DFT results

AgCuBeGeS4 (I-4) | r²SCAN | net magnetic moment 0.00 μB per atom
PdTi2AsTe2 (R-3m) | r²SCAN (remark: the magnetic order is undecided) | net magnetic moment 0.00 μB per atom
Nb4BS4 (I4/mcm) | r²SCAN | net magnetic moment 0.00 μB per atom
Hf3TiO8 (P-1) | r²SCAN | net magnetic moment 0.00 μB per atom